Calculated properties

When Mn migration by the interstitial mechanism in Ta (space group P42/mnm) is calculated with optB86b-vdW on r²SCAN geometries (remark: the same calculation in r2SCAN missed its lab check), the maximum saddle-point energy along the path, referenced to the guest atom on a substitutional site is 2.93 eV.